Simulation summary

Q: What does HSE06 give for tetragonal intermetallic Nb2Ga (space group I4/mmm, tetragonal)?
A: The formation enthalpy is -0.26 eV/atom.

Q: What does HSE06 give for InB3N4 (space group Cm)?
A: The calculated minimum direct band gap is 1.879 eV.

Task: estimate the r2SCAN result for trigonal CsInMo2O8 (cesium indium molybdenum oxide) (space group P-3m1, trigonal) (-2.4% [11-20] uniaxial strain) (remark: doubtful).
Answer: hole effective mass (harmonic mean over directions) 3.256 m₀

Task: estimate the LDA result for tetragonal ordered Ta0.5Nb0.5Co2Al (space group P4/mmm, tetragonal).
Answer: calculated bandgap 0.00 eV

Task: estimate the revTPSS result for tetragonal Ca3AsBrCl2 (space group P4/mmm, tetragonal).
Answer: mean atomic volume 28.2 Å3/atom

Task: estimate the PET-OMat-S (machine-learned potential) result for orthorhombic CrAg3Te4 (chromium silver telluride) (space group Ima2, orthorhombic).
Answer: G_Hill 6.91 GPa, Hill Young's modulus EH 18.38 GPa, largest normal-mode wavenumber at the simulation cell's Brillouin-zone center 244.5 1/cm, total-energy difference E − E(ordered P-43m) 52.73 meV/atom, polycrystalline Poisson's ratio ν (Hill average) 0.331 and speed of sound (longitudinal, polycrystalline) 2.049 km s⁻¹

Q: What does MS2 give for cubic ScGaBr6 (scandium gallium bromide) (space group Fm-3m, cubic)?
A: The electron band mass is 0.24 m₀.

Task: estimate the r2SCAN result for monoclinic intermetallic MnNi2 (space group Cm, monoclinic).
Answer: density 8.354 g/cc, avg. NN distance rNN 2.488 Å, lattice parameter a 7.934 Å, lattice constant b 3.594 Å, cell length c 5.037 Å and cell angle beta (conventional cell) 107.5 deg

Q: What does r²SCANh give for Mg4Se3S (space group P-43m)?
A: The calculated minimum direct band gap is 3.959 eV.

Q: What does PET-MAD-S 1.6 (machine-learned potential) give for tetragonal sodium hexafluorotantalate (NaTaF6) (space group P42/mcm, tetragonal)?
A: The lowest optical-branch frequency at the BZ center (negative for an imaginary mode) is 29.70 1/cm.

Q: What does PBEsol+DMFT give for tetragonal intermetallic Fe3Co4Ga (space group P4/mmm, tetragonal)?
A: The largest screened d-shell local moment in the paramagnetic phase is 2.437 μ_B and the maximum instantaneous local moment of a d shell is 2.700 μ_B.

Q: What does r²SCAN-L give for tetragonal Ti4NbN4 (titanium niobium nitride) (space group I4/m, tetragonal)?
A: The D(E) averaged from about 0.2 eV below to about 0.2 eV above EF is 0.473 states/eV per atom.